compound  space group  case  theory  result
CaZn2AlSi  -  (100) thin film, ~12 Å slab cut parallel to {100} of the tetragonal parent structure, with Sr occupying the outermost Ca sites  HSE06  work function 3.7 eV
Y2CSe  R-3m, No. 166  -  HSEsol  calculated band gap 0.3 eV
La2NiGa6  Fm-3m, No. 225  -  r²SCAN+rVV10  volume 19 Å³ per atom
YScGa  P4/nmm, No. 129  (100)-oriented surface, 8.5 Å thick film  r²SCAN+D3(BJ)+SOC  density of states within about 0.2 eV of the Fermi level 1.137 states/eV per atom
Ca2Ir2GaAl  C2/c  -  HSE06  density of states within about 0.4 eV of the Fermi level 0.341 states/eV per atom
VMoSb4  Cm, No. 8  -  mBEEF  density of states within about 0.4 eV of the Fermi level 0.491 states/eV per atom
Sr3Cu2Ge3  Cmcm, No. 63  -  PET-OMat-S (machine-learned potential)  formation energy -0.5 eV per atom
Rb2K2CdP2  R-3m  -  MACE-MPA-0 (machine-learned potential)  elastic constant C44 4.54 GPa; Poisson's ratio (Hill average) 0.313; longitudinal speed of sound in a polycrystal 2.900 km/s; transverse speed of sound in a polycrystal 1.514 km/s; elastic Debye temperature 149.0 K